First-principles data

B1 HfN, (001) face, slab thickness = 15.9 Å by AM05 (remark: doubtful: it includes the strain energy of another functional's geometry) → specific surface energy 1.75 J m⁻²
wurtzite AlAs in P63mc, (10-10) surface, 6.9 Å film by LAK (remark: doubtful: it includes the strain energy of another functional's geometry) → specific surface energy 0.77 J m⁻²
rhombohedral Al₄C₃, (11-20) face, slab thickness = 6.7 Å by BLYP (remark: doubtful: it includes the strain energy of another functional's geometry) → specific surface energy 1.59 J m⁻²
MnWO4 in P2/c, (001) surface, 5.0 Å film by DFT (r2SCAN) (remark: doubtful: it includes the strain energy of another functional's geometry) → specific surface energy 0.92 J m⁻²
beta-TaNO in P2₁/c, #14, (001) face, slab thickness = 5.1 Å by DFT (LDA) → specific surface energy 1.99 J m⁻²
phenacite-type Ge₃N₄, (0001) face, slab thickness = 7.8 Å by SCAN (remark: doubtful: it includes the strain energy of another functional's geometry) → specific surface energy 2.26 J m⁻²
rutile SnO2 in P42/mnm, (001) surface, 4.8 Å film by SevenNet-0+D3(BJ) (machine-learned potential) → specific surface energy 2.10 J m⁻²
MoGeSi in I4mm, (110) surface, 9.3 Å film by DFT (PBEsol) (remark: doubtful: it includes the strain energy of another functional's geometry) → specific surface energy 2.17 J m⁻²
cubic In in Im-3m, #229, (111) face, slab thickness = 10.7 Å by PET-MAD-S 1.6 (machine-learned potential) → specific surface energy 0.36 J m⁻² [experiment: In (phase not stated): mean surface energy 0.674 J/m² (high temperature, printed temperature unit doubtful)]
trigonal NiCoIrSi₆ in P3m1, #156, (11-20) face, slab thickness = 3.9 Å by DFT (LDA) (remark: doubtful: it includes the strain energy of another functional's geometry) → specific surface energy 1.85 J m⁻²
monoclinic Al₂GeSiO₇ in Cm, #8, (010) face, slab thickness = 11.8 Å by rigid-ion Morse (force field) → specific surface energy 2.48 J m⁻²
rhombohedral Sc₂O₃ in R-3, #148, (11-20) face, slab thickness = 8.1 Å by MACE-MPA-0 (machine-learned potential) → specific surface energy 1.32 J m⁻²